First-principles data

We ran ωB97M-V/SMD//B3LYP-D4 with no outer waters on [Au(C₃H₄N₂)(H₂O)₃]3+ (solvent: water) (square planar, singlet, ligand bound by 1 ring N, protonated at ring N; ligand, in any protonation state: pyrazole) and found that its HOMO eigenvalue is -10.651 eV, its energy of the lowest unoccupied molecular orbital (which may be diffuse) is -2.882 eV, its solvation energy from a continuum solvent model is -1933.4 kJ/mol and its electric dipole moment with respect to the center of mass is 7.65 D.
We ran ωB97M-V/SMD//B3LYP-D4 with no outer waters on aqueous [Ce(C6H4O2)(OH)(H2O)4] (distorted pentagonal bipyramidal, doublet, ligand bound by 2 phenolic O; ligand, in any protonation state: catecholate) and found that its HOMO eigenvalue is -7.169 eV, its energy of the lowest unoccupied molecular orbital (which may be diffuse) is 0.424 eV, its solvation energy from a continuum solvent model is -255.2 kJ/mol and its dipole moment is 18.12 D.
When the water-solvated [Zn(HPO₄)(H₂O)₅] complex (octahedral, singlet, ligand bound by 1 phosphoryl O, protonated at phosphoryl O; ligand, in any protonation state: phosphate) is calculated with ωB97M-V/SMD//B3LYP-D4 with no outer waters, the HOMO eigenvalue is -9.653 eV, the energy of the lowest unoccupied molecular orbital (which may be diffuse) is 0.449 eV, the solvation energy from a continuum solvent model is -317.3 kJ/mol and the dipole moment is 24.48 D.
When [Zn(H₂PO₄)(H₂O)₅]+ in water (octahedral, singlet, ligand bound by 1 phosphoryl O, protonated at phosphoryl O ×2; ligand, in any protonation state: phosphate) is calculated with ωB97M-V/SMD//B3LYP-D4 with no outer waters, the HOMO eigenvalue is -10.862 eV, the energy of the lowest unoccupied molecular orbital (which may be diffuse) is 0.365 eV, the solvation energy from a continuum solvent model is -397.9 kJ/mol and the electric dipole moment with respect to the center of mass is 17.28 D.
When [CoCl₄]²⁻(aq) (tetrahedral, quartet) is calculated with ωB97M-V/SMD//B3LYP-D4 with no outer waters, the HOMO eigenvalue is -9.152 eV, the energy of the lowest unoccupied molecular orbital (which may be diffuse) is 0.966 eV, the solvation energy from a continuum solvent model is -702.9 kJ/mol and the electric dipole moment with respect to the center of mass is 0.01 D.
When aqueous [TiO2Cl(OH)]²⁻ (tetrahedral, singlet) is calculated with ωB97M-V/SMD//B3LYP-D4 with no outer waters, the HOMO eigenvalue is -9.073 eV, the energy of the lowest unoccupied molecular orbital (which may be diffuse) is 0.829 eV, the solvation energy from a continuum solvent model is -917.9 kJ/mol and the electric dipole moment with respect to the center of mass is 6.60 D.
We ran ωB97M-V/SMD//B3LYP-D4 with no outer waters on aqueous [RuF(OH)(H2O)4]⁺ (octahedral, doublet) and found that its HOMO eigenvalue is -9.278 eV, its energy of the lowest unoccupied molecular orbital (which may be diffuse) is -0.290 eV, its solvation energy from a continuum solvent model is -418.7 kJ/mol and its electric dipole moment with respect to the center of mass is 12.35 D.
We ran ωB97M-V/SMD//B3LYP-D4 with no outer waters on [In(C₅H₇O₂)(H₂O)₄]²⁺(aq) (octahedral, singlet, ligand bound by 2 carbonyl O; ligand, in any protonation state: acetylacetonate) (remark: a structure keeps a stray imaginary mode) and found that its HOMO eigenvalue is -9.278 eV, its energy of the lowest unoccupied molecular orbital (which may be diffuse) is 0.005 eV, its solvation energy from a continuum solvent model is -884.2 kJ/mol and its electric dipole moment with respect to the center of mass is 10.82 D.
When aqueous [Mg(C2H4O7P2)(H2O)4]²⁻ (octahedral, singlet, ligand bound by 2 phosphoryl O, protonated at alcohol O; ligand, in any protonation state: 1-hydroxyethane-1,1-diphosphonate) is calculated with ωB97M-V/SMD//B3LYP-D4 with no outer waters, the HOMO eigenvalue is -9.028 eV, the energy of the lowest unoccupied molecular orbital (which may be diffuse) is 0.613 eV, the solvation energy from a continuum solvent model is -1091.2 kJ/mol and the electric dipole moment with respect to the center of mass is 27.52 D.
We ran ωB97M-V/SMD//B3LYP-D4 with no outer waters on aqueous [HfF4(OH)2]²⁻ (octahedral, singlet) and found that its HOMO eigenvalue is -10.393 eV, its energy of the lowest unoccupied molecular orbital (which may be diffuse) is 0.963 eV, its solvation energy from a continuum solvent model is -861.0 kJ/mol and its electric dipole moment with respect to the center of mass is 0.35 D.
We ran ωB97M-V/SMD//B3LYP-D4 with no outer waters on [Zn(NH₂OH)(OH)(H₂O)₄]+ in water (octahedral, singlet, ligand bound by 1 amine N, protonated at O on N; ligand, in any protonation state: hydroxylamine) and found that its HOMO eigenvalue is -9.963 eV, its energy of the lowest unoccupied molecular orbital (which may be diffuse) is 0.497 eV, its solvation energy from a continuum solvent model is -357.1 kJ/mol and its electric dipole moment with respect to the center of mass is 11.58 D.
When [RuF₄(H₂O)₂]²⁻(aq) (octahedral, S = 0) is calculated with ωB97M-V/SMD//B3LYP-D4 with no outer waters, the HOMO eigenvalue is -6.620 eV, the energy of the lowest unoccupied molecular orbital (which may be diffuse) is 0.918 eV, the solvation energy from a continuum solvent model is -963.5 kJ/mol and the electric dipole moment with respect to the center of mass is 8.88 D.
When aqueous [MoCl(OH)3(H2O)2] (distorted octahedral, triplet) is calculated with ωB97M-V/SMD//B3LYP-D4 with no outer waters, the HOMO eigenvalue is -8.620 eV, the energy of the lowest unoccupied molecular orbital (which may be diffuse) is 0.373 eV, the solvation energy from a continuum solvent model is -138.4 kJ/mol and the dipole moment is 10.26 D.
When the water-solvated [CrF₅(OH)] complex (octahedral, S = 0) is calculated with ωB97M-V/SMD//B3LYP-D4 with no outer waters, the HOMO eigenvalue is -13.710 eV, the energy of the lowest unoccupied molecular orbital (which may be diffuse) is -4.956 eV, the solvation energy from a continuum solvent model is -42.0 kJ/mol and the dipole moment is 6.96 D.
We ran ωB97M-V/SMD//B3LYP-D4 with no outer waters on the water-solvated [Ni(C₅H₇NO₄)(H₂O)₃] complex (octahedral, triplet, ligand bound by 1 amine N and 2 carboxyl O; ligand, in any protonation state: L-glutamate) and found that its HOMO eigenvalue is -9.475 eV, its energy of the lowest unoccupied molecular orbital (which may be diffuse) is 0.633 eV, its solvation energy from a continuum solvent model is -227.3 kJ/mol and its dipole moment is 15.34 D.
When [In(C₄H₁₃N₃)(H₂O)₃]3+ (solvent: water) (distorted octahedral, singlet, ligand bound by 3 amine N; ligand, in any protonation state: diethylenetriamine) is calculated with ωB97M-V/SMD//B3LYP-D4 with no outer waters, the HOMO eigenvalue is -10.885 eV, the energy of the lowest unoccupied molecular orbital (which may be diffuse) is 0.019 eV, the solvation energy from a continuum solvent model is -1759.2 kJ/mol and the electric dipole moment with respect to the center of mass is 6.90 D.
When the water-solvated [Ta(CH₃O₃S)(OH)₄(H₂O)] complex (distorted octahedral, singlet, ligand bound by 1 sulfuryl O; ligand, in any protonation state: methanesulfonate) is calculated with ωB97M-V/SMD//B3LYP-D4 with no outer waters, the HOMO eigenvalue is -10.862 eV, the energy of the lowest unoccupied molecular orbital (which may be diffuse) is 0.648 eV, the solvation energy from a continuum solvent model is -169.5 kJ/mol and the dipole moment is 12.65 D.
We ran ωB97M-V/SMD//B3LYP-D4 with no outer waters on the aqueous species Pb(C₆H₅O₇)(H₂O)₂⁻ (roughly square pyramidal, singlet, ligand bound by 1 alcohol OH and 2 carboxyl O, protonated at coordinated alcohol O; ligand, in any protonation state: citrate) and found that its HOMO eigenvalue is -9.603 eV, its energy of the lowest unoccupied molecular orbital (which may be diffuse) is 0.789 eV, its solvation energy from a continuum solvent model is -392.3 kJ/mol and its electric dipole moment with respect to the center of mass is 22.29 D.
When [Ru(CH₃N₅)₂(OH)₂(H₂O)₂]+ in water (octahedral, doublet, ligand bound by 2 ring N, protonated at ring N ×2; ligand, in any protonation state: 5-aminotetrazolate) is calculated with ωB97M-V/SMD//B3LYP-D4 with no outer waters, the HOMO eigenvalue is -8.844 eV, the energy of the lowest unoccupied molecular orbital (which may be diffuse) is -0.110 eV, the solvation energy from a continuum solvent model is -300.2 kJ/mol and the electric dipole moment with respect to the center of mass is 3.14 D.
When the aqueous species TiO(C₂H₃O₂)(OH)₂(H₂O)₂⁻ (distorted octahedral, singlet, ligand bound by 1 carboxyl O; ligand, in any protonation state: acetate) is calculated with ωB97M-V/SMD//B3LYP-D4 with no outer waters, the HOMO eigenvalue is -10.209 eV, the energy of the lowest unoccupied molecular orbital (which may be diffuse) is 0.775 eV, the solvation energy from a continuum solvent model is -334.0 kJ/mol and the electric dipole moment with respect to the center of mass is 10.68 D.
When aqueous [MoO(H2O2)(O2)2(H2O)] (roughly pentagonal bipyramidal, singlet, ligand bound by 4 O and 1 OH, protonated at O and coordinated O; ligand, in any protonation state: peroxide) is calculated with ωB97M-V/SMD//B3LYP-D4 with no outer waters, the HOMO eigenvalue is -9.868 eV, the energy of the lowest unoccupied molecular orbital (which may be diffuse) is -0.041 eV, the solvation energy from a continuum solvent model is -138.2 kJ/mol and the dipole moment is 10.68 D.
We ran ωB97M-V/SMD//B3LYP-D4 with no outer waters on the aqueous species MoO₂Cl₂(OH)(H₂O)⁻ (six-coordinate, distorted octahedral, singlet spin state) and found that its HOMO eigenvalue is -9.751 eV, its energy of the lowest unoccupied molecular orbital (which may be diffuse) is -0.392 eV, its solvation energy from a continuum solvent model is -243.2 kJ/mol and its electric dipole moment with respect to the center of mass is 5.11 D.
We ran ωB97M-V/SMD//B3LYP-D4 with no outer waters on [TaOF₅]²⁻(aq) (octahedral, S = 0) and found that its HOMO eigenvalue is -10.550 eV, its energy of the lowest unoccupied molecular orbital (which may be diffuse) is 1.097 eV, its solvation energy from a continuum solvent model is -840.8 kJ/mol and its electric dipole moment with respect to the center of mass is 0.49 D.
We ran ωB97M-V/SMD//B3LYP-D4 with no outer waters on [Ce(NH₃)(H₂O)₈]⁴⁺(aq) (tricapped trigonal prismatic, singlet) and found that its HOMO eigenvalue is -12.308 eV, its energy of the lowest unoccupied molecular orbital (which may be diffuse) is -3.565 eV, its solvation energy from a continuum solvent model is -3094.2 kJ/mol and its electric dipole moment with respect to the center of mass is 2.03 D.
When [Zn(C₃H₄N₂)₂(H₂O)₄]²⁺(aq) (octahedral, singlet, ligand bound by 2 ring N, protonated at ring N ×2; ligand, in any protonation state: imidazole) is calculated with ωB97M-V/SMD//B3LYP-D4 with no outer waters, the HOMO eigenvalue is -9.268 eV, the energy of the lowest unoccupied molecular orbital (which may be diffuse) is 0.371 eV, the solvation energy from a continuum solvent model is -745.7 kJ/mol and the electric dipole moment with respect to the center of mass is 8.25 D.
We ran ωB97M-V/SMD//B3LYP-D4 with no outer waters on aqueous C6H5N3 (singlet, protonated at ring N; ligand, in any protonation state: benzotriazole) and found that its HOMO eigenvalue is -8.981 eV, its energy of the lowest unoccupied molecular orbital (which may be diffuse) is 0.652 eV, its solvation energy from a continuum solvent model is -43.2 kJ/mol and its dipole moment is 5.94 D.
When [Au(C₃H₄N₂)(H₂O)]+ in water (linear, singlet, ligand bound by 1 ring N, protonated at ring N; ligand, in any protonation state: pyrazole) is calculated with ωB97M-V/SMD//B3LYP-D4 with no outer waters, the HOMO eigenvalue is -9.859 eV, the energy of the lowest unoccupied molecular orbital (which may be diffuse) is 0.656 eV, the solvation energy from a continuum solvent model is -251.7 kJ/mol and the electric dipole moment with respect to the center of mass is 3.94 D.
When [Ga(HS)(H₂O)₅]²⁺(aq) (octahedral, singlet; ligand, in any protonation state: sulfide) is calculated with ωB97M-V/SMD//B3LYP-D4 with no outer waters, the HOMO eigenvalue is -9.451 eV, the energy of the lowest unoccupied molecular orbital (which may be diffuse) is 0.111 eV, the solvation energy from a continuum solvent model is -1012.7 kJ/mol and the electric dipole moment with respect to the center of mass is 15.87 D.
When [Fe(H₂NSO₃)(H₂O)₅]²⁺(aq) (octahedral, sextet, ligand bound by 1 sulfuryl O; ligand, in any protonation state: sulfamate) is calculated with ωB97M-V/SMD//B3LYP-D4 with no outer waters, the HOMO eigenvalue is -11.251 eV, the energy of the lowest unoccupied molecular orbital (which may be diffuse) is -2.447 eV, the solvation energy from a continuum solvent model is -1008.4 kJ/mol and the electric dipole moment with respect to the center of mass is 23.61 D.
When [Zn(C₂H₄N₄)(H₂O)₅]²⁺(aq) (octahedral, singlet, ligand bound by 1 ring N, protonated at ring N; ligand, in any protonation state: 3-amino-1,2,4-triazole) is calculated with ωB97M-V/SMD//B3LYP-D4 with no outer waters, the HOMO eigenvalue is -9.136 eV, the energy of the lowest unoccupied molecular orbital (which may be diffuse) is 0.326 eV, the solvation energy from a continuum solvent model is -882.2 kJ/mol and the electric dipole moment with respect to the center of mass is 14.51 D.
When aqueous [Zr(OH)(H2O)6]³⁺ (pentagonal bipyramidal, singlet) is calculated with ωB97M-V/SMD//B3LYP-D4 with no outer waters, the HOMO eigenvalue is -12.417 eV, the energy of the lowest unoccupied molecular orbital (which may be diffuse) is 0.234 eV, the solvation energy from a continuum solvent model is -1912.9 kJ/mol and the electric dipole moment with respect to the center of mass is 9.84 D.
When aqueous [Cu(C2H3N3)(H2O)5]²⁺ (octahedral, doublet, ligand bound by 1 ring N, protonated at ring N; ligand, in any protonation state: 1,2,4-triazole) is calculated with ωB97M-V/SMD//B3LYP-D4 with no outer waters, the HOMO eigenvalue is -10.757 eV, the energy of the lowest unoccupied molecular orbital (which may be diffuse) is -0.925 eV, the solvation energy from a continuum solvent model is -812.5 kJ/mol and the electric dipole moment with respect to the center of mass is 4.52 D.